formula; space group; functional; largest longitudinal e [C/m²]; largest longitudinal d [pC/N]; largest shear d [pC/N]; size of hydrostatic d [pC/N]; largest longitudinal g [mV m/N]; largest thickness coupling k2 [%]
cubic ordered In0.75Al0.25Sb; P-43m; r2SCAN+rVV10 and r2SCAN; 0.12; 1.9; 3.3; 0.0; 13.9; 0.1
CH5FO4PSc; P212121; r2SCAN+rVV10 and r2SCAN; 0.12; 2.2; 6.0; 0.0; 38.1; 0.3
PdF4; Fdd2; r²SCAN; 0.30; 7.5; 6.1; 8.8; 217; 6.8
LiNbO3-type TiMgO3; R3c; r²SCAN; 2.87; 18.7; 37.4; 6.7; 73.5; 14.6
trigonal WAlLaO6; P312; r²SCAN; 0.07; 3.5; 20.8; 0.0; 15.2; 0.0
orthorhombic TaCu3Te2Se2; Cmm2; r2SCAN+rVV10 and r2SCAN; 0.17; 3.2; 5.6; 1.8; 44.9; 0.6
CuAu-ordered Ga0.5Al0.5N; -; r²SCAN; 0.50; 1.4; 2.6; 0.0; 17.7; 0.7
orthorhombic GaYBa2S5; Cmc21; r2SCAN+rVV10 and r2SCAN; 0.13; 6.9; 12.7; 1.9; 65.5; 0.2